DFT results

With PBE+U, we obtain for Rb3Mn2VO6 in P-1 an a-axis length of 6.557 Å, a b-axis length of 8.046 Å and a unit-cell edge length c of 8.661 Å.
Calculations on orthorhombic WNbO4 in Cmmm (-0.8% uniaxial strain along [100]) with DFT-PBE yield an a-axis length of 6.982 Å, a b-axis length of 7.098 Å, a unit-cell edge length c of 2.808 Å, a theoretical density of 8.133 g cm⁻³, an average nearest-neighbour interatomic distance of 2.005 Å and a d_min(Nb–first shell) of 2.047 Å.
Calculations on Fe9Pt2Ge in Cmmm (-0.5% uniaxial strain along [100]) with DFT-PBE yield an a-axis length of 5.190 Å, a b-axis length of 15.72 Å, a unit-cell edge length c of 3.719 Å, a theoretical density of 10.57 g cm⁻³, an average nearest-neighbour interatomic distance of 2.571 Å and a d_min(Pt–first shell) of 2.595 Å.
With DFT (r2SCAN), we obtain for rhombohedral Ge5Se2Te3 in R-3m (at 1.5 GPa) an a-axis length of 4.093 Å, a unit-cell edge length c of 49.93 Å, a theoretical density of 6.216 g cm⁻³, an average nearest-neighbour interatomic distance of 2.879 Å, a d_min(Se–first shell) of 2.818 Å and a distance from selenium to the furthest atom in its first coordination sphere of 2.822 Å.
With DFT-PBE, we obtain for chalcopyrite InLiTe2 (+1.5% biaxial strain in the (001) plane) an a-axis length of 6.617 Å, a unit-cell edge length c of 12.55 Å, a theoretical density of 4.556 g cm⁻³, an average nearest-neighbour interatomic distance of 2.809 Å, a d_min(In–first shell) of 2.833 Å and a distance from indium to the furthest atom in its first coordination sphere of 2.833 Å. In experiments on unstrained InLiTe2 (chalcopyrite, I-42d), a = 6.398, c = 12.46 Å. In experiments on unstrained InLiTe2 (tetragonal, I-42d), the density is 4.87 g/cm³.
Calculations on SrEuTi2O6 in Fm-3m with DFT-PBEsol yield an a-axis length of 7.774 Å, a theoretical density of 6.098 g cm⁻³, an average nearest-neighbour interatomic distance of 2.104 Å, a d_min(O–first shell) of 1.943 Å and a distance from oxygen to the furthest atom in its first coordination sphere of 1.943 Å.
With DFT-PBEsol, we obtain for orthorhombic TaTi in Cmmm (-1.5% uniaxial strain along [100]) an a-axis length of 3.185 Å, a b-axis length of 4.621 Å, a unit-cell edge length c of 4.613 Å, a theoretical density of 11.20 g cm⁻³, an average nearest-neighbour interatomic distance of 2.803 Å and a d_min(Ta–first shell) of 2.803 Å.
Calculations on Li5AgCl6 in P-3m1 (-1.5% uniaxial strain along [1-100]) with DFT-PBEsol yield an a-axis length of 3.578 Å, a unit-cell edge length c of 18.06 Å, a theoretical density of 2.918 g cm⁻³, an average nearest-neighbour interatomic distance of 2.533 Å, a d_min(Cl–first shell) of 2.512 Å and a mean transverse normal strain of 0.420 %.